DFT results

## reaction AlF2I(g) + e⁻ → AlFI⁺(g) + F⁻(g) + e⁻
r²SCAN-D4//ωB97X-D3(BJ) results
remark: not checked against measurements
minimum energy thermochemically required for the reaction at 0 K: 11.01 eV

## amorphous SiO2 with 4.1 Si-CH3 groups/nm², surface C atom (bonded to 3 H, and to C of the adsorbate; 0.2 Å above the adsorbate-free surface's top heavy atom) beside reacted 2,2,6,6-tetramethyl-3,5-heptanedione (enol) (turned into C12H23O2 (with CH3 from the slab, on Si)), adsorbed at an areal density of 0.34/nm²
r²SCAN+rVV10 results
remark: one small patch, and a learned potential made the glass; other products may be lower
internuclear distance of the carbon-hydrogen bond: 1.09 Å
C–C_ads bond length: 1.52 Å

## surface-hydroxylated α-Al2O3(0001) with bridge-bonded OH at an areal density of 15.3 nm⁻², band of the bend of OH bonded to two Al (mixed with the rock of CH3 bonded to Si; the lower in wavenumber of 2 such; 2 modes per cell) at the reacting site after the step O-H* + SiMe2(NMe2)2 → O-SiMe2(NMe2)* + HNMe2, cell area 1.4 nm²
rev-vdW-DF2 results
remark: such values missed their lab check in r2SCAN+rVV10; the product may have lower forms; less sure, as it couples to atoms that were held
intensity-weighted mean harmonic frequency: 826 cm-1

## Ru(CH3C(CH)CHC(CH2)CH3)(ads) on Ru(0001)
optB88-vdW//rev-vdW-DF2 results
remark: the same calculation in rev-vdW-DF2 missed its lab check
ΔE_f (vs. Ru(s), CH4(g), H2(g)): 5.89 eV